1. gaseous PdS, name: palladium monosulfide: ωB97M-V//ωB97X-D3(BJ) change in the cation's energy on relaxing from the neutral's geometry -0.01 eV, change in the anion's energy on relaxing from the neutral's geometry -0.03 eV